Calculated properties

formula	space group	method	result	measured
trigonal CuAlS2	#156	r2SCAN meta-GGA	bulk modulus 99 GPa	CuAlS2 (chalcopyrite, I-42d): bulk modulus = 94 GPa
hexagonal Ba5(BO3)2Te2	#187	DFT (PBE)	volume 27.7 Å³/atom	-